Simulation summary

formula & symmetry & functional & remark & result \\
\hline
YIn$_3$AlN$_5$ & R3m, rhombohedral & hybrid DFT (HSE06) & - & formation energy -0.44 eV/atom \\
CaSbAsO$_6$ & P-31m, trigonal & OFR2 & doubtful & hole mass (harmonic mean over directions) 4.051 m_e \\